Simulation summary

formula	symmetry	system	method	remark	result	experiment
BaMg2PbSn	P4/nmm	pair: Pb Sn	PET-MAD, in a cluster expansion on structures that the potential relaxed and DFT didn't	-	disordering temperature from a cluster expansion fitted to a machine-learning potential 470 K; temperature at which the structure becomes fully disordered in a cluster expansion trained on machine-learning potential energies 3390 K; antisite fraction at 1000 K from an MLIP-based cluster expansion 33.9 %; ordering energy from an MLIP-based cluster expansion 11 meV atom⁻¹	-
La5YF18	C2	-	r2SCAN	-	cell volume per atom 13.3 Å³ per atom	-
AlGe2HTe	P3m1	-	r²SCAN+rVV10, averaged at 300 K	-	avg. m_h* 0.46 m_e	-
NaTeO3	R3	-	HSE06	-	calculated energy band gap 1.57 eV	-
BaRhPdPt3	P-6m2	-	r2SCAN	-	volume-normalized absorption cross-section of a small spherical particle in water, averaged over λ = 700–1350 nm 4.1 μm² per μm³; volume-normalized absorption cross-section of a small spherical particle in water, averaged over λ = 400–700 nm 15.6 μm² per μm³	-
EuCl2	Pnma	-	r²SCAN+rVV10	-	largest atomic magnetic moment 6.87 μB; magnetization 1.11 T; lowest energy among non-FM spin configurations, referenced to FM 2 meV per magnetic atom	-
HfNiSi3	Cmmm	-	r2SCAN	-	E_f -0.54 eV per atom	-
TlInCl2	Pmmn	-	r²SCAN+rVV10	-	calculated minimum direct energy gap 1.84 eV	-
Sc3B2N3	Cmmm	-	r2SCAN	-	theoretical density 4.04 g cm⁻³; formation energy ΔE_cp relative to the most competing phases 67 meV atom⁻¹; cohesive energy (E_coh) 6.51 eV per atom; density of states at the Fermi energy 0.13 per eV per atom	-
RbCuO	I4/mmm	-	an independent-particle absorption spectrum (r²SCAN, shifted to HSE06's gap)	0.34 eV above the gap	absorption onset (α = 1 μm⁻¹) 3.10 eV	-
NaCu2S2	P-3m1	-	r²SCAN+rVV10	-	theoretical density 4.26 g cm⁻³; formation energy ΔE_cp relative to the most competing phases -13 meV atom⁻¹; cohesive energy (E_coh) 3.75 eV per atom; density of states at the Fermi energy 0.63 per eV per atom	-
ThVB4	Pbam	-	HSE06	-	calculated energy band gap 0.00 eV	-
Ag2SeO4	P31m	-	rev-vdW-DF2	-	E_f -0.30 eV per atom	Ag2SeO4 (Fddd): formation enthalpy -420.69 kJ/mol
CsInSeCl2	Pnma	-	r²SCAN+rVV10	-	calculated minimum direct energy gap 2.85 eV	-
Mg2IrH4	I4/mmm	-	r2SCAN	-	cell volume per atom 9.9 Å³ per atom	-
Mn4Se3S	P-43m	-	r²SCAN+rVV10	-	CBM effective mass 1.14 m_e	-
YZnPO	R-3m	-	DD-r²SCANH with spin-orbit coupling	-	lowest direct band-to-band transition energy minus band gap in DD-r2SCANH 0.06 eV	-
C3N4	P-6m2	-	HSE06	-	calculated minimum direct energy gap 2.85 eV	-
NaZnF3	R3c	-	r2SCAN	-	magnetic moment per atom 0.00 μB per atom	-
InRhSe2Cl2	P2_1/m	-	r²SCAN+rVV10	-	E_f -0.87 eV per atom	-
monoclinic InSe	-	-	rev-vdW-DF2	-	magnetic moment per atom 0.00 μB per atom	-
LiCuThI6	R3	-	r²SCAN+rVV10	-	theoretical density 5.30 g cm⁻³; formation energy ΔE_cp relative to the most competing phases 41 meV atom⁻¹; cohesive energy (E_coh) 3.41 eV per atom	-
NaSmTiO4	P4/nmm	-	r2SCAN	-	low-frequency dielectric constant 24.9	-
CdHf(CN2)3	P-6c2	-	r2SCAN	-	low-frequency dielectric constant 11.1	-